Calculated properties

HSE gives the N–Y complex (N$_{\mathrm{O}}$–Y$_{\mathrm{Zr}}$) in ordered Hf$_{0.5}$Zr$_{0.5}$O$_{2}$ (Pc) (polar orthorhombic phase, Hf and Zr in alternate (001) planes, charge +3, spin 1/2, on the O site with 1 Hf and 2 Zr at a mean 2.11 Å, about C1 symmetry, nucleus: O with 2 Hf at 2.06 to 2.36 Å and 2 Zr at 2.16 to 2.22 Å, 3.5 Å from the atom with the most spin) (remark: the sign means little, as η is near 1) a ¹⁷O C$_{Q}$ of 0.99 MHz and an EFG asymmetry (V$_{xx}$ − V$_{yy}$)/V$_{zz}$ of 0.90.
harmonic transition-state theory on r²SCAN+rVV10//rev-vdW-DF2 predicts that the reaction (Cp)* → cyclo[CCHCHCHCH]* + H* on Si-terminated HfSi(210) (axes b < c < a) (remark: the same calculation in rev-vdW-DF2 missed its lab check on barriers) has a log10 of the rate constant of the forward reaction in s⁻¹ at 200 °C of -1.5, a log10 of the rate constant of the forward reaction in s⁻¹ at 300 °C of 1.0, a log10 of the rate constant of the forward reaction in s⁻¹ at 400 °C of 2.7 and a log10 of the site-normalized backward rate constant in s⁻¹ at unit coverages, 300 °C of 0.4.
DD-PBE0 on HSE06 geometries gives a substitutional Mn impurity at the Zn site in wurtzite OZn (P6$_{3}$mc) (charge 0, spin 5/2, about C3v symmetry, nucleus: Zn with 4 O at 1.97 to 1.98 Å, 3.23 Å from the atom with the most spin, mean of 9 alike) (remark: the isotropic part lacks core polarization) a ⁶⁷Zn isotropic hyperfine interaction A$_{iso}$ of 0.63 MHz and a ⁶⁷Zn anisotropic hyperfine constant b (A∥ = a + 2b) of 0.14 MHz.
HSE06-D3(BJ)//r²SCAN+rVV10 predicts that the etch step (*N)SiF3 + CHF3(g) → *N(CHF2) + SiF4(g) (CHF3 breaking the last Si-N back bond; once the site has reacted with 2 HF) on β-Si3N4(0001) with 6.0 NH2 and 6.0 NH per nm² (1.50 nm² cell) (remark: r2SCAN+rVV10 missed its lab check on barriers) has a ΔE‡ relative to the adsorbed reactants of 3.68 eV, a barrier height relative to the separated reactants of 3.35 eV, an E$_{a}$,rev (from adsorbed products) of 3.96 eV and a largest forward energy span between any two states of the reaction profile, including desorption of 3.68 eV.
LAK on r²SCAN geometries predicts that an O atom (bonded to 1 In, 1 Ga and 1 Zn; 3.84 Å from the defect) at an O vacancy with one H 2.2 Å away (charge -1; as H on metal; the missing O was bonded to 1 In and 3 Zn; the metals nearest to the vacant site are Zn at 1.5 Å, In at 1.9 Å, Zn at 2.4 Å, Zn at 2.5 Å and Zn at 3.7 Å) in In-Ga-Zn oxide (amorphous, 2:1:2 metal atomic ratio) (remark: such values missed their lab check; a learned potential made the glass; metals trap two of the electrons, and in HSE06 such forms are almost never as stable as charge +1) has a NQCC C_Q for ¹⁷O of 4.08 MHz.
PW6B95-D3(BJ)//ωB97X-D3(BJ) predicts that the product complex of the gas-phase abstraction TiCpCl3 + GeH3 → TiCpCl2 + GeH3Cl (doublet) (remark: not checked against measurements) has an enthalpy change from the free reactants at 298 K of -106.8 kJ mol⁻¹.
r²SCAN on PBEsol geometries predicts that randomly located carbon interstitial defects (C_i) in cubic AlNi (Pm$\bar{3}$m) (2.8 per 100 lattice sites, begun on the site that a learned potential chose) (remark: the interstitials may not be on their most stable site; many interstitials left their starting site) has a ΔE per interstitial on starting from the DFT-chosen site rather than the original one of 0.02 eV.
HSE gives near-interface As vacancy in Al$_{2}$O$_{3}$/In$_{0.5}$Ga$_{0.5}$As(110) (3.1 Å into the In0.5Ga0.5As from interface 1, the upper (110) face of In0.5Ga0.5As against Al2O3, at a site bonded to 2 Ga + 2 In) (remark: one site in one model) a total spin magnetization in charge state +1 of 0.00 Bohr magnetons and a closest In–In distance across the vacancy at charge +1 of 3.10 Å.